Calculated properties

formula  symmetry  system  method  result
In2NiBa7  No. 5  without spin polarization  DFT-r2SCAN  volume 50.8 Å³/atom
GdSiTe3  No. 12  -  r2SCAN+rVV10  net magnetic moment 0.00 μB/atom
MnK2O4  No. 227  -  r2SCAN+U  largest atomic moment 0.89 μB; magnetisation 0.10 T; lead of parallel spins over the best other order 7 meV per magnetic atom
TiFeO2  No. 166  -  r2SCAN+rVV10  volume 9.7 Å³/atom